According to PET-OMat-S (machine-learned potential), a neutral Si vacancy (site 3 of 5) in SnSi5 [Cmc21] (36-atom cell, Sn-rich) (remark: doubtful: a label or description may not fit the structure that was computed) has a formation energy of 2.82 eV. According to HSE06, a neutral interstitial B atom (B_{i}) in BaAgZn2 [R-3m, rhombohedral] (supercell size: 32 atoms, reference: pure elements) (remark: doubtful: it includes the strain energy of another functional's geometry) has a formation energy of 1.86 eV. At the HSE06 level, a neutral Te-on-Se antisite (TeSe) (site 2 of 2) in a sheet of ReSeTe (supercell size: 36 atoms, reference: pure elements) shows a formation energy of 0.47 eV. According to MS-PBEl, a neutral O vacancy (site 1 of 4) in NaNbO3 [Pmc21] (40-atom cell, from the pure elements) (remark: doubtful: it includes the strain energy of another functional's geometry) has a formation energy of 5.38 eV. At the r²SCAN level, a neutral Y vacancy (VY) in YRuGa [P-6m2, hexagonal] (supercell size: 36 atoms, reference: pure elements) shows a formation energy of 3.88 eV. At the LDA level, a neutral Sb-on-In antisite (SbIn) in Ni6In2BiSb [P-6m2, hexagonal] (supercell size: 30 atoms, reference: pure elements) (remark: doubtful: it includes the strain energy of another functional's geometry) shows a formation energy of -0.36 eV. According to MACE-MPA-0 (machine-learned potential), a neutral Pt-on-Hf antisite (PtHf) in HfPtNiZn [F-43m, cubic] (supercell size: 32 atoms, reference: pure elements) has a formation energy of 1.34 eV. According to PBEsol, a neutral Nb-on-Ta antisite in TaNb4Ge3 [C2/c] (32-atom cell, from the pure elements) has a formation energy of -0.16 eV. According to PET-MAD-S 1.6 (machine-learned potential), a neutral Na-on-Li antisite in K2NaLiTe2 [P-4m2] (48-atom cell, from the pure elements) has a formation energy of 0.08 eV. At the SevenNet-0 (machine-learned potential) level, a neutral Se-on-Ni antisite (6-fold site) in PdNi5Se8 [I-4m2] (28-atom cell, from the pure elements) shows a formation energy of 1.98 eV. At the PBEsol level, neutral interstitial Se (Se_{i}) in BeZnSe2 [Cm, monoclinic] (supercell size: 32 atoms, reference: pure elements) shows a formation energy of 2.40 eV. According to r²SCAN+D3(BJ)-ATM, a neutral As vacancy (VAs) (4-fold site) in RbBe4As3 [P4/mmm, tetragonal] (supercell size: 32 atoms, reference: pure elements) has a formation energy of 3.96 eV. At the rev-vdW-DF2 level, neutral interstitial Ba (Ba_{i}) in Ba2Pt6BSb [R-3m, rhombohedral] (supercell size: 30 atoms, reference: pure elements) (remark: doubtful: it includes the strain energy of another functional's geometry) shows a formation energy of 2.00 eV. At the HSE06 level, a neutral In-on-Ga antisite (InGa) (site 2 of 3) in InGa2As3 [P-4m2, tetragonal] (supercell size: 24 atoms, reference: pure elements) (remark: doubtful: it includes the strain energy of another functional's geometry) shows a formation energy of 0.29 eV. At the MACE-MPA-0 (machine-learned potential) level, a neutral Si-on-Ge antisite (SiGe) in SnGe4SiN8 [I-4, tetragonal] (supercell size: 28 atoms, reference: pure elements) shows a formation energy of -2.21 eV. At the r²SCAN+D3(BJ) level, a neutral Y-on-In antisite (YIn) (site 1 of 3) in Y3In3Ga2N8 [Pm, monoclinic] (supercell size: 32 atoms, reference: pure elements) shows a formation energy of -3.11 eV. At the mBEEF level, a neutral Ta vacancy (VTa) (site 1 of 2) in Ta3Sn [P4/mmm, tetragonal] (32-atom host supercell, Sn-rich regime) (remark: doubtful: it includes the strain energy of another functional's geometry) shows a formation energy of 2.63 eV. According to r²SCAN, a neutral Sn-on-Sb antisite (SnSb) (site 2 of 4) in Au4In3SnSb4 [Cm, monoclinic] (supercell size: 36 atoms, reference: pure elements) has a formation energy of -0.29 eV. According to PBEsol, a neutral Cd vacancy (VCd) (site 1 of 5) in Cd5Zn2Te7 [R3m, rhombohedral] (supercell size: 42 atoms, reference: pure elements) has a formation energy of 2.28 eV. According to r²SCAN, a neutral Cu vacancy (VCu) in Y2Ir4CuP3 [P-4m2, tetragonal] (supercell size: 40 atoms, reference: pure elements) has a formation energy of -0.47 eV. At the r²SCAN level, a neutral O vacancy (VO) (4-fold site) in Bi2InO4F [C2/m, monoclinic] (supercell size: 24 atoms, reference: pure elements) shows a formation energy of 4.00 eV. At the r²SCAN level, a neutral Sn vacancy (VSn) in Mg4Au2Sn [R-3m, rhombohedral] (supercell size: 28 atoms, reference: pure elements) shows a formation energy of 0.25 eV. According to PBEsol, a neutral Cl vacancy (VCl) (site 4 of 5) in Li4CuCl5 [R3m, rhombohedral] (supercell size: 40 atoms, reference: pure elements) has a formation energy of 4.65 eV. At the r²SCAN+D3(BJ) level, a neutral Se vacancy (VSe) in TeSe2 [C2, monoclinic] (24-atom host supercell, Te-rich regime) shows a formation energy of 1.15 eV.